Computed values

LDA run on InGaAlAs3(100) surface [Imm2, #44], 10.3 Å film finished: ionization potential (IP) = 5.06 eV
PET-OMat-S (machine-learned potential) run on Pb4TeS3 [Pm-3m, #221] finished: bulk elastic modulus = 47 GPa
LDA run on AlBN2(11-20) surface [R3m, #160], 5.7 Å film (remark: doubtful: it includes the strain energy of another functional's geometry) finished: surface formation energy = 1.48 J m⁻²
GGA-PBE run on gadolinium nitride (GdN) [Fm-3m, #225], (001) slab, 5.0 Å film finished: magnetic moment = 3.50 μB per atom
PET-MAD-S 1.6 (machine-learned potential) run on AlGe10Si [P1, #1], middle pair finished: defect–defect interaction energy (negative if attractive) = 0.347 eV
GGA-PBE run on WAl5 [P6_322, #182] finished: average DOS within approximately ±0.4 eV of the Fermi level = 0.195 states/eV per atom
GGA-PBE run on rock-salt PbSe [Fm-3m], (001) surface, 15.6 Å film finished: EA = 3.78 eV; vs measured: PbSe (Fm-3m): electron affinity = 4.2 eV
r²SCAN run on HfTiIr2Si4 [Pm, #6], under +2% of biaxial strain in the (001) plane (on the ordered crystal's own axes) finished: average DOS within approximately ±0.4 eV of the Fermi level = 0.478 states/eV per atom
PBE+D3(BJ) run on Mo3VS8 [Imm2, #44], W on the Mo site (W_Mo) (site 2 of 2), 1 in 6 finished: lattice constant a = 3.149 Å, b = 23.76 Å, unit cell dimension c = 5.459 Å, average distance from the impurity site to the 6 nearest atoms = 2.388 Å, relative variation of the volume per atom = 0.218 %
GGA-PBEsol run on ScAlIn2O6 [R3, #146] finished: CBM effective mass = 0.30 m_0
MACE-MPA-0 (machine-learned potential) run on Zr2Ti2NbN5 [C2/m], (100) surface, 17.9 Å film finished: surface formation energy = 2.40 J m⁻²
GGA-PBE run on MnCo3 [R-3m] finished: calculated energy gap = 0.00 eV